4H-SiC (P63mc), interstitial Fe by DD-RSH-CAM => minimum Fe–C interatomic distance in charge state +3 1.93 Å